First-principles data

We ran HISS on a Si dangling bond (backed by two Si and one Ge) with added F near the interface of HfO2/SiO2 on Si0.5Ge0.5(001) strained to Si (0.6 Å into the Si0.5Ge0.5 from interface 4, the lower (001) face of Si0.5Ge0.5 against SiO2) (remark: one site in one model; shallow levels aren't counted; a lower structure may be missing) and found that its charge state with the lowest formation energy at every Fermi level in the Si$_{0.5}$Ge$_{0.5}$ gap is 0.00 e.

When an O vacancy near the interface of SiO$_{2}$ on Si-strained Si$_{0.5}$Ge$_{0.5}$(001) (5.6 Å into the amorphous SiO2 from interface 1, at a site bonded to 2 Si) is calculated with r2SCAN (remark: one site in one model; shallow levels aren't counted), the charge state with the lowest formation energy at every Fermi level in the Si$_{0.5}$Ge$_{0.5}$ gap is 0.00 e.